Calculated properties

Hf4Se8Te2Zr (P3m1), at 4 GPa by OFR2 → average DOS within approximately ±0.4 eV of the Fermi level 0.185 states/eV per atom
MgIn2ZnSn2 (Ibam) by r2SCAN+D3(BJ) → average DOS within approximately ±0.4 eV of the Fermi level 0.345 states/eV per atom
Mo3NbSSe7 (P3m1), +1.6% biaxial strain in the (0001) plane, other dimensions held by HSE06 → average DOS within approximately ±0.4 eV of the Fermi level 0.180 states/eV per atom
NiPt3Si8 (Pm-3m) by WC → average DOS within approximately ±0.4 eV of the Fermi level 0.326 states/eV per atom
Hf4CoNi3Si4 (Pmm2), on the lattice of V4CoNi3Si4 by r2SCAN+rVV10 → average DOS within approximately ±0.4 eV of the Fermi level 0.412 states/eV per atom
CuO4Sn3 (P4mm), +1% biaxial strain in the (001) plane by vdW-DF → average DOS within approximately ±0.4 eV of the Fermi level 0.252 states/eV per atom
SSe5Si5 (Cm) by LDA → average DOS within approximately ±0.4 eV of the Fermi level 0.323 states/eV per atom
Ge3Si5Y4 (C2), on the lattice of Y4Sn3Si5 by r²SCAN → average DOS within approximately ±0.4 eV of the Fermi level 0.403 states/eV per atom
Mn4P3 (C2/m) by r2SCAN+rVV10 → average DOS within approximately ±0.4 eV of the Fermi level 0.523 states/eV per atom, spin polarisation near the Fermi level -18.16 %, maximum spin magnetic moment on a single atom 3.326 μ_B
CuGa4MnSe8 (R3m) by r2SCAN+rVV10 → average DOS within approximately ±0.4 eV of the Fermi level 0.168 states/eV per atom, spin polarisation near the Fermi level 77.76 %, maximum spin magnetic moment on a single atom 4.048 μ_B
Ru4FeAl3 (P4/mmm) by PBEsol → average DOS within approximately ±0.4 eV of the Fermi level 0.654 states/eV per atom, maximum spin magnetic moment on a single atom 2.442 μ_B
Mo3AsP2 (R32), R32 order with 67% unlike pairs by LAK → average DOS within approximately ±0.4 eV of the Fermi level 0.388 states/eV per atom
NiAg8In5 (Amm2), -1% biaxial strain in the (001) plane by PBEsol → average DOS within approximately ±0.4 eV of the Fermi level 0.329 states/eV per atom, elastic strain energy 1.547 meV per atom, mean biaxial stress (tension positive) -1.464 GPa
delta-MoN (P6_3mc), at 15 GPa by SOGGA → average DOS within approximately ±0.4 eV of the Fermi level 0.387 states/eV per atom
NbS7SeW3 (P3m1), at 2 GPa by LDA+SOC → average DOS within approximately ±0.4 eV of the Fermi level 0.221 states/eV per atom
Al6ScY2Zn6 (Fmmm), +1.2% uniaxial strain along [001] by r²SCAN → average DOS within approximately ±0.4 eV of the Fermi level 0.268 states/eV per atom, elastic strain energy 1.205 meV per atom, uniaxial tensile stress (negative in compression) 1.582 GPa
γ-brass Au9In4, +3% biaxial strain in the (001) plane by HSE06 → average DOS within approximately ±0.4 eV of the Fermi level 0.204 states/eV per atom
B4NiPd7 (Cm), -0.8% uniaxial strain along [001] by SOGGA → average DOS within approximately ±0.4 eV of the Fermi level 0.294 states/eV per atom
AlNi12P3 (P4/mmm), -0.8% biaxial strain in the (100) plane by r2SCAN+rVV10 → average DOS within approximately ±0.4 eV of the Fermi level 0.725 states/eV per atom
Sr3ZrTiRuO9 (Amm2) by r²SCAN → average DOS within approximately ±0.4 eV of the Fermi level 0.120 states/eV per atom, spin polarisation near the Fermi level -92.17 %, maximum spin magnetic moment on a single atom 1.250 μ_B
AgAlMo8Nb4Ti2 (C2/m), -0.8% uniaxial strain along [100] by r²SCAN → average DOS within approximately ±0.4 eV of the Fermi level 0.944 states/eV per atom, elastic strain energy 0.792 meV per atom, uniaxial tensile stress (negative in compression) -1.796 GPa
NbRu2Ta3 (C2/m) by r2SCAN+SOC → average DOS within approximately ±0.4 eV of the Fermi level 0.760 states/eV per atom
In2Ru8Sc5Ti (P2/m) by PBEsol → average DOS within approximately ±0.4 eV of the Fermi level 0.826 states/eV per atom, Voigt–Reuss–Hill shear modulus 73.16 GPa, polycrystalline Young's modulus (Hill) 192.3 GPa, VRH Poisson's ratio 0.314, speed of sound (longitudinal, polycrystalline) 5.583 km/s, transverse elastic wave velocity in the polycrystal 2.906 km/s
MoNbSe4 (P-3m1), -3% uniaxial strain along [11-20], other dimensions held by LDA → average DOS within approximately ±0.4 eV of the Fermi level 0.410 states/eV per atom
Pd5Si2 (C2/c) by rSCAN → average DOS within approximately ±0.4 eV of the Fermi level 0.308 states/eV per atom
CoIr7Zn4 (C2) by PBEsol → average DOS within approximately ±0.4 eV of the Fermi level 0.956 states/eV per atom, spin polarisation near the Fermi level -0.33 %, maximum spin magnetic moment on a single atom 1.480 μ_B
FeMn8MoTi10 (I4/mmm) by r²SCAN (remark: doubtful: the cells may be in different spin or electronic states, so their differences needn't come from the stated change) → average DOS within approximately ±0.4 eV of the Fermi level 1.280 states/eV per atom
MnSn6 (Cmcm) by SCAN+rVV10 → average DOS within approximately ±0.4 eV of the Fermi level 0.536 states/eV per atom, spin polarisation near the Fermi level -9.67 %, maximum spin magnetic moment on a single atom 3.910 μ_B
HfSe8V2Zr (P2/m), at 2 GPa by r2SCAN+D3(BJ) → average DOS within approximately ±0.4 eV of the Fermi level 0.389 states/eV per atom, spin polarisation near the Fermi level 65.93 %, maximum spin magnetic moment on a single atom 1.449 μ_B
hexagonal Re2U, +3% uniaxial strain along [0001] by PBEsol+SOC → average DOS within approximately ±0.4 eV of the Fermi level 1.812 states/eV per atom
Pt4S5Te3 (Pm) by HSE06+D3(BJ) → average DOS within approximately ±0.4 eV of the Fermi level 0.140 states/eV per atom
tetragonal HgO by r2SCAN+rVV10 → average DOS within approximately ±0.4 eV of the Fermi level 0.311 states/eV per atom, Voigt–Reuss–Hill shear modulus 17.13 GPa, polycrystalline Young's modulus (Hill) 49.35 GPa, VRH Poisson's ratio 0.441